Crystal, Space group, Theory, Shear modulus G [GPa], Young's modulus of elasticity [GPa]
CoAlB₂O₆, R3̄, r2SCAN, 156, 382